Computed values

## amorphous InGaZnO_x (In/Ga/Zn molar ratio 10/1/1), In atom (neighbours O at 2.05, 2.07, 2.09, 2.18 and 2.42 Å; nearest metal In at 3.17 Å; 3.77 Å from the defect) at interstitial H (charge +1; as a hydroxyl; nearest metals In at 2.8 Å, Zn at 2.8 Å, In at 2.9 Å, Ga at 3.4 Å and In at 3.7 Å)
HSE06 on r2SCAN geometries results
remark: such values missed their lab check, which had only other elements; a learned potential made the glass; includes a lasting rearrangement of the glass
¹¹⁵In NMR quadrupolar coupling parameter C_Q: -163 MHz
EFG asymmetry parameter η: 0.86

## first-order saddle point on the gas-phase protolysis pathway from RuCl₂(CO)₃ + HCOOH to Ru(HCOO)Cl(CO)₃ + HCl, S = 0 pathway
ωB97X-D3(BJ) results
incipient H–Cl bond distance: 1.41 angstrom
Mayer bond order of the incipient H···Cl bond: 0.71

## B at the coincidence heterointerface formed by Ta-terminated trigonal Ta₂N(0001) and Cu(111), one solute per 0.72 nm² of interface, lattice-matched at 13:9 surface cells with a 13.9° twist, mismatch strain of -1.2% and -1.2% taken up by Ta₂N
GGA-PBEsol results
remark: not checked against measurements; an idealized interface, with no sites tried inside the Ta2N
minimum segregation energy over all sites, relative to an interstitial site in bulk Cu (negative if bound): -1.51 eV

## cubic yttrium oxide in Ia-3, substitutional Co on the Y site (CoY), charge +2, spin 3, on the Y site with 6 O at a mean 2.28 Å, about C1 symmetry, nucleus: O with 4 Y at 2.20 to 2.37 Å, 5.39 Å from the atom with the most spin
HSE results
remark: a lower, rearranged state exists
¹⁷O hyperfine coupling (Axx + Ayy + Azz)/3: -1.98 MHz
¹⁷O dipolar hyperfine coupling T (A∥ = a_iso + 2T): -1.73 MHz
¹⁷O NQCC: 0.94 MHz
EFG asymmetry parameter η: 0.69
net unpaired spin inside the atomic Voronoi polyhedron: 0.059 electrons
local s-channel spin population (PAW-sphere projection): 0.002 electrons

## SiO₂/Si(001) stack compressed biaxially by 1.5%, added O atom (bonded to 2 Si at 1.61 to 1.62 Å with an angle of 157°; 4.1 Å into the amorphous SiO2 from the interface) at interstitial O (charge -1; spin moment 1 μB; 4.1 Å into the amorphous SiO2 from the interface) in a stack
PBEsol ΔSCF on HSE06 geometries results
remark: atoms' shifts narrowly missed their lab check; one small model of the interface; the mean of any spin-split line; includes a wider rearrangement of the stack; atoms move off their sites; a lower structure may be missing; not converged with the cell's size
O 1s binding energy shift relative to the average inside the defect-free amorphous SiO₂: -0.51 eV

## clean cubic TaN(100) in a distorted geometry, C atom (bonded to 3 H and Al, and to Ta of the surface) of intact adsorbed AlMe2(OiPr), areal coverage of 0.65 per square nanometer
RPBE ΔSCF on r2SCAN+rVV10 geometries results
remark: not checked against measurements; the thin slab distorts; the surface is metastable, as it has a lower form; the slab is probably too thin, so it may be 0.4 eV off
core-level C 1s binding-energy shift (relative to C bonded to 3 H and Al in gaseous AlMe2(OiPr), 1.95 Å from its heavy neighbour, after adding the adsorbate-free surface's work function): -1.78 eV

## single-silanol α-cristobalite SiO₂(101) (4.9 nm⁻²) dosed with 4.9 nm⁻² HCl, one impact of a neutral 25 eV Ar atom, normal incidence, impact parameter 1.69 Å to H (0.7 Å above the top) and 1.79 Å to O (at the top), slab at 0 K, depths below the host's highest atom, negative above it
r2SCAN molecular dynamics results
remark: one trajectory, not a mean
projectile nearest-neighbour distance after 1.2 fs: 3.70 angstrom
projectile nearest-neighbour distance after 7.1 fs: 3.28 angstrom
projectile nearest-neighbour distance after 13 fs: 2.96 angstrom
projectile nearest-neighbour distance after 18.9 fs: 2.75 angstrom
projectile nearest-neighbour distance after 24.9 fs: 2.32 angstrom
projectile nearest-neighbour distance after 30.9 fs: 2.04 angstrom

## clean Cu(100) surface, Cl atom (bonded to Hf, and to Cu of the surface; one of 4 alike) of intact adsorbed HfCl4, areal coverage of 0.99 per square nanometer
PBEsol ΔSCF on r2SCAN+rVV10 geometries results
remark: not checked against measurements
Cl 2p3/2 binding energy shift relative to Cl bonded to Hf in gas-phase HfCl₄ (work function of the adsorbate-free surface added): -2.72 eV